Calculated properties

vdW-DF3-opt2 predicts that Pb substituting for Bi in Pd9CuBi2 [P4/mmm] (1 in 4) (remark: doubtful: it includes the strain energy of another functional's geometry) has an energy of substitution of 0.0 eV.
r²SCAN gives LuSc3Ge4 [Cm] a density of 6.372 g cm⁻³, a mean nearest-neighbour distance of 2.704 Å, a lattice constant a of 8.107 Å, a lattice parameter b of 7.584 Å, a cell parameter along the c axis of 5.479 Å and an angle between the a and c axes of the conventional cell of 111.7 °.
optPBE-vdW gives Hf incorporated on the Sb sublattice (Hf_Sb) in AuSbS2 [No. 2] (sublattice concentration 1/8) (remark: doubtful: it includes the strain energy of another functional's geometry) an energy of substitution of -2.3 eV.
r²SCAN predicts that Se incorporated on the Sb sublattice (Se_Sb) in GaAl3N2Sb2 [No. 35] (sublattice concentration 1/8) has a lattice constant a of 6.342 Å, a lattice parameter b of 8.277 Å, a cell parameter along the c axis of 5.629 Å, an average distance from the dopant site to its 5 nearest neighbors of 2.700 Å and a relative change in volume per atom of -2.184 %.
GGA-PBEsol predicts that LiCrSe2 [No. 166] has a net magnetic moment μ of 0.8 μB/atom.
GGA-PBEsol gives LaCoBN [No. 129] an average volume per atom of 12 Å³ per atom.
HSE gives the Zr3Ni4Si2(10-10) surface [No. 189] (5.4 Å thick) an electron work function of 3.6 eV.
r²SCAN predicts that a neutral Ta vacancy (next to 12 Fe, 1 Mg and 3 Ta) in MgTa3Fe8 [P3m1] (36-atom cell) has a near-Fermi-level density of states (DOS, window half-width ≈ 0.4 eV) of 0.646 states/eV per atom, a near-E_F spin polarization of 3.32 %, a net spin magnetic moment per cell of 41.43 μ_B and a largest local magnetic moment (spin contribution) of 2.130 μ_B.
HSE gives Rb2Na2Cu2SbP [No. 6] a calculated electronic band gap of 0.9 eV.
WC predicts that Mn incorporated on the Co sublattice (Mn_Co) in K2AuCoO4 [No. 6] (sublattice concentration 1/4) has a net spin magnetic moment per cell of 10 μ_B and a largest local magnetic moment (spin contribution) of 3.547 μ_B.
PBEsol+D3(BJ) predicts that Cd incorporated on the Au sublattice (Cd_Au) in BaAuZn2Ge [No. 107] (sublattice concentration 1/5) (remark: doubtful: it includes the strain energy of another functional's geometry) has an energy of substitution of 0.8 eV.
GGA-PBEsol predicts that Sb substituting for Cd (site 3 of 4) in Cd7ZnO8 [P4/mmm] (1 in 14) has a near-Fermi-level density of states (DOS, window half-width ≈ 0.4 eV) of 0.058 states/eV per atom.
MACE-MPA-0 (machine-learned potential) gives Zr incorporated on the Hf sublattice (Zr_Hf) (next to 6 Fe, 6 Hf and 2 Rh) in Hf6Fe5Rh [No. 12] (sublattice concentration 1/12) an energy of substitution of 0.3 eV.
GGA-PBEsol predicts that the TaNbGe(0 0 1) surface [No. 62] (16.9 Å thick) has an electron work function of 4.4 eV.
DFT-LDA gives the Hg2Zn3Se2Te3(11-20) surface [No. 160] (8.6 Å thick) an E_vac − E_CBM of 4.4 eV.
BLYP predicts that V3Ni2 [I4/mmm] (remark: doubtful: it includes the strain energy of another functional's geometry) has an E_f of -0.1 eV atom⁻¹.
HSE gives Al incorporated on the B sublattice (Al_B) in CuBSSe [No. 24] (sublattice concentration 1/10) (remark: doubtful: it includes the strain energy of another functional's geometry) an energy of substitution of -1.7 eV.
mBEEF gives As incorporated on the Si sublattice (As_Si) (site 3 of 3) in Ti13Si3 [No. 25] (sublattice concentration 1/6) a near-Fermi-level density of states (DOS, window half-width ≈ 0.4 eV) of 1.054 states/eV per atom.
HSEsol gives a neutral Sn-on-Fe antisite (Sn_Fe) (next to 8 Fe and 3 Sn) in Fe5Sn [No. 164] (calculated in a cell of 36 atoms) (remark: doubtful) a net spin magnetic moment per cell of 79.69 μ_B.
HSE predicts that Ba2Cu2O3 [No. 12] has a lattice constant a of 13.29 Å, a lattice parameter b of 4.072 Å, a cell parameter along the c axis of 5.669 Å, a density of 5.003 g cm⁻³, a mean nearest-neighbour distance of 1.995 Å and an angle between the a and c axes of the conventional cell of 103.2 °.
HSE predicts that the (010) surface of Sn2GeSi [Ama2] (12.1 Å film, hydrogen-capped) (remark: doubtful: it includes the strain energy of another functional's geometry) has a surface energy referenced to the bulk and molecular H2 of 0.474 J/m2.
HSE gives the K2PtCl6-type K2TiCl6(1 1 1) surface (11.2 Å thick) an E_vac − E_CBM of 4.1 eV.
HISS+SOC predicts that VW3CN3 [P3m1] has a near-Fermi-level density of states (DOS, window half-width ≈ 0.4 eV) of 0.317 states/eV per atom.
HSE predicts that Te incorporated on the Zn sublattice (Te_Zn) in kesterite Cu2ZnSnS4 (sublattice concentration 1/4) (remark: doubtful: it includes the strain energy of another functional's geometry) has an energy of substitution of 4.1 eV.
HSE predicts that the ZrTi3Ge2(1 0 0) surface [No. 107] (7.4 Å thick) has a near-Fermi-level density of states (DOS, window half-width ≈ 0.2 eV) of 0.878 states/eV per atom.
r2SCAN+SOC gives Ag incorporated on the In sublattice (Ag_In) in Pt7In [No. 225] (sublattice concentration 1/4) a near-Fermi-level density of states (DOS, window half-width ≈ 0.4 eV) of 0.957 states/eV per atom.
r²SCAN predicts that the Pt2Ni5(1 0 0) surface [No. 12] (4.0 Å thick) has an electron work function of 4.8 eV.
GGA-PBEsol predicts that orthorhombic CoSe2 [Pnnm] has a near-Fermi-level density of states (DOS, window half-width ≈ 0.2 eV) of 0.807 states/eV per atom.
r²SCAN predicts that TaVSi [No. 129] has an average volume per atom of 15 Å³ per atom.
HSE12s gives A15 Nb3Au a near-Fermi-level density of states (DOS, window half-width ≈ 0.4 eV) of 1.055 states/eV per atom.
r2SCAN+SOC predicts that the Sc2SbTe(11-20) surface [No. 166] (4.1 Å thick) has an electron work function of 3.6 eV.
DFT-LDA gives a neutral K self-interstitial (K_i) in KAsSeO6 [No. 149] (calculated in a cell of 27 atoms) a calculated width of the largest electronic gap close to E_F of 2.537 eV and a calculated HOMO-LUMO energy gap ΔE_HL of 0.000 eV.